## cubic CoFe₂O₄ in Fd-3m
PBE+U results
maximum local spin moment: 4.219 μ_B

## In2NP in P3m1
PBEsol results
DOS near EF (about ±0.2 eV): 0.128 states/eV per atom

## pyrite-type PdF₂ (001) surface, 7.9 Å film
PBEsol results
remark: doubtful: the cells may differ in a second way, such as a distortion that only some of them made, so their differences needn't come from the stated change
electron affinity χ: 6.12 eV

## orthorhombic Pt₂Pd₄GeSi₂ (110) surface in Amm2, 6.9 Å film
PBE results
surface energy σ: 1.32 J/m²

## trigonal In₂AlSbAs₂ (11-20) surface in P3m1, 6.6 Å film
PBE results
calculated direct gap Eg,dir: 0.584 eV

## zinc-blende BP (110) surface, 8.0 Å film
HSE06@PBE results
IP: 6.12 eV

## rhombohedral In₄AlP₃Sb₂ (010) surface in R3m, 8.6 Å film
SevenNet-0 (machine-learned potential) results
surface energy σ: 0.40 J/m²

## TiMo3N4 in P-6m2, neutral N vacancy (next to 6 Mo), under +1.5% of biaxial strain in the (0001) plane, 32-atom cell, from the pure elements
PBE results
formation energy: 1.57 eV